With transition-state theory on r2SCAN+rVV10, we obtain for the reaction [C4H7O]* + Ru(chd)(CO)3 → [C4H7O]Ru(chd)(CO)2* + CO (Ru(chd)(CO)3 = tricarbonyl(1,3-cyclohexadiene)ruthenium) at a full inhibitor layer of butanal (bound by butanal → C4H7O* + ½ H2; 5.6 per nm²) on bare (100) face of TiN (in-plane cell area 1.78 nm², pressure of the gas 10 Pa) (remark: not checked against measurements; from a constrained structure, not a true saddle; with estimated vibrations) a log10 of the reaction probability per impingement at T = 250 °C of -48.0. Calculations on the dissociation of adsorbed CH2C into adsorbed CHC and H on Ru(10-15) with harmonic transition-state theory on r2SCAN+rVV10//rev-vdW-DF2 (remark: the same calculation in rev-vdW-DF2 missed its lab check on barriers) yield a base-10 logarithm of the forward reaction rate constant in s⁻¹ at 200 °C of 11.0, a base-10 logarithm of the forward reaction rate constant in s⁻¹ at 300 °C of 11.4, a base-10 logarithm of the forward reaction rate constant in s⁻¹ at 400 °C of 11.6 and a log10 of the reverse rate constant in s⁻¹ at 300 °C, per site at unit coverages of 5.5. Calculations on the reaction Co(cyclo[CCHCHCHCH])(CO)2* → Co(CO)2* + cyclo[CCHCHCHCH]* on Co/Si-terminated CoSi(100) with RPBE//rev-vdW-DF2 (remark: this method puts whole depositions too far uphill) yield a ΔrE for separately adsorbed species of 0.20 eV. With DFT-r2SCAN, we obtain for an O atom (bonded to 2 In and 1 Ga; 3.09 Å from the defect) at interstitial H (charge -1; as a hydroxyl; nearest metals Ga at 2.4 Å, Zn at 2.7 Å, In at 2.7 Å, In at 2.9 Å and Ga at 2.9 Å) in amorphous InGaZnO4 of low density (4.75 g/cm³) (remark: not checked against measurements; a learned potential made the glass; it may ionize in a larger cell; metals trap two of the electrons, and in HSE06 such forms are almost never as stable as charge +1; without the cell's charged background, about 0.2 eV higher per unit of positive charge; with the core hole its sign may differ) an initial-state O 1s core-level binding energy shift relative to the O average in the defect-free film of -0.12 eV and an O 1s binding energy shift without final-state effects, relative to the same atom in the absence of the defect of 0.00 eV.